DFT results

Q: What does DFT-HSE06 give for Nb1 Ru5 (space group Cmmm, orthorhombic)?
A: The transverse speed of sound in a polycrystal is 3.571 km/s and the elastic Debye temperature is 492.1 K.

Q: What does DFT-r2SCAN give for Al4InNPAs3 (space group Cm) (on the lattice of Al4GaNPAs3)?
A: The lowest optical phonon at the zone centre (negative if imaginary) is 77.56 cm⁻¹.

Q: What does r2SCAN-L give for As1 Cu4 Pd1 (space group F-43m, cubic)?
A: The formation energy is 0.1 eV per atom.

Q: What does DFT-r2SCAN give for TiVPd8 (space group P4/m)?
A: The density is 10.66 g/cm³, the mean distance to the nearest neighbour is 2.737 Å, the lattice constant a is 6.181 Å, the lattice constant c is 3.873 Å, the mean distance from Ti to its 12 nearest neighbours is 2.748 Å and the mean distance from V to its 12 nearest neighbours is 2.753 Å.

Q: What does DFT-r2SCAN give for rock-salt MgSe (space group Fm-3m)?
A: The volume is 20 Å³ per atom.

Task: estimate the DFT-HSE06 result for Co2 Ga1 Ge1 (space group Fm-3m, cubic) (+4.5% biaxial strain parallel to (001), zero out-of-plane strain).
Answer: calculated band gap 0.0 eV

Q: What does DFT-r2SCAN give for As2 B1 Ga2 N1 (space group Cm, monoclinic)?
A: The volume is 16 Å³ per atom.

Task: estimate the DFT-HSE06 result for Al1 Cu1 (space group P6/mmm, hexagonal) (uniaxial strain ε = -2.4% along [1-100]).
Answer: calculated band gap 0.0 eV
When unstrained Al1 Cu1 (body-centered orthorhombic) is measured, the band gap is 0 eV (metallic, no gap).

Task: estimate the DFT-HSE06 result for Mg3HgO4 (space group P-6m2).
Answer: calculated band gap 1.1 eV

Q: What does DFT-HSE06 give for ordered Si0.5Ge0.5C (space group Ama2, orthorhombic)?
A: The volume is 14 Å³ per atom.

Task: estimate the r2SCAN+D3(BJ)-ATM result for Al3 N3 O4 Si2 (space group I-4m2, tetragonal).
Answer: density of states within about 0.4 eV of the Fermi level 0.128 states/eV per atom

Q: What does rVV10 give for Br1 C2 N1 O1 (space group P-1, triclinic) (remark: doubtful)?
A: The hole mass (harmonic mean over directions) is 2.542 m_e.

Q: What does DFT-r2SCAN give for Ca1 Pb1 Sr2 Te4 (space group P2/m, monoclinic) (uniaxial strain ε = +1.5% along [001])?
A: The volume is 36 Å³ per atom.

Q: What does DFT-HSE06 give for InGa2Al3P6 (space group P-4m2) (at 1 GPa)?
A: The calculated band gap is 2.2 eV.

Q: What does DFT-r2SCAN give for Ga1 Sb1 Sn1 (space group P-3m1, trigonal) (remark: without LO-TO splitting)?
A: The highest zone-center phonon is 244 cm⁻¹.

Task: estimate the HSE12s result for Mo4 Ta1 Ti3 (space group Pmmm, orthorhombic).
Answer: lowest optical phonon at the zone centre (negative if imaginary) 70.35 cm⁻¹

Q: What does DFT-PBEsol give for Br4 K2 Pb1 (space group C2/m, monoclinic)?
A: The formation energy is -1.5 eV per atom.

Task: estimate the PET-OMAD-S (machine-learned potential) result for Ir9 Nb2 Ti1 (space group P-3m1, trigonal).
Answer: formation energy -0.7 eV per atom

Q: What does DFT-HSE06 give for Ga1 H4 In1 Rb2 (space group Amm2, orthorhombic) (same cell size and shape as K2InGaH4)?
A: The calculated smallest direct gap is 1.821 eV.

Task: estimate the DFT-r2SCAN result for Be1 Cd1 Se1 Te1 (space group Pmm2, orthorhombic).
Answer: volume 25 Å³ per atom

Task: estimate the DFT-PBEsol result for Al1 As2 In2 N1 (space group I-4m2, tetragonal).
Answer: formation energy -0.1 eV per atom

Q: What does SevenNet-0+D3(BJ) (machine-learned potential) give for Sn2S3Te (space group P-3m1) (+1% biaxial strain in the (0001) plane)?
A: The energy relative to the unstrained cell is 1.446 meV/atom and the mean in-plane stress, positive in tension is 0.962 GPa.

Task: estimate the DFT-PBEsol result for Ti4AuAsN2 (space group P-6m2).
Answer: lowest optical phonon at the zone centre (negative if imaginary) 79.70 cm⁻¹, resistivity from phonons at 300 K (in the basal plane) 32.77 μΩ cm, resistivity from phonons at 300 K (along c) 60.42 μΩ cm, electron-phonon coupling constant λ 0.314 and electrons' mean free path at 300 K 6.296 nm

Q: What does DFT-PBEsol give for Ba3 S9 Sc2 Zr1 (space group P-3m1, trigonal)?
A: The bulk modulus is 68 GPa.

Task: estimate the DFT (LDA) result for famatinite-type In0.75Ga0.25As.
Answer: volume 26 Å³ per atom

Task: estimate the DFT-PBEsol result for Ag1 Ga2 Sc3 (space group P4/mmm, tetragonal).
Answer: volume 19 Å³ per atom

Q: What does PET-OMAD-S (machine-learned potential) give for Sn2 Y3 Zr1 (space group P-4m2, tetragonal)?
A: The formation energy is -0.7 eV per atom.

Q: What does mBJ give for As2 Na2 Th1 (space group P-3m1, trigonal)?
A: The electron effective mass is 0.89 electron masses.

Task: estimate the DFT (LDA) result for Cd2Ga2S5 (space group P-3m1).
Answer: bulk modulus 55 GPa

Task: estimate the DFT-PBEsol result for LaInF6 (space group R-3).
Answer: mean distance to the nearest neighbour 2.109 Å and mean distance from the In site to its 6 nearest neighbours 2.080 Å

Q: What does DFT-HSE06 give for Ge3 La1 Ru1 (space group I4mm, tetragonal)?
A: The calculated band gap is 0.0 eV.

Task: estimate the PET-MAD-S 1.6 (machine-learned potential) result for Ca1 Cd2 Cs2 Te4 (space group C2/m, monoclinic) (remark: without LO-TO splitting).
Answer: highest zone-center phonon 188 cm⁻¹